Computed values

G0W0@HSE06 predicts that Ca7Ge2S6 [R-3m] (start: HSE06) has a min. Eg^dir (G0W0, HSE06 start) of 1.98 eV and an Eg^dir − Eg (HSE06+G0W0) of 0.12 eV.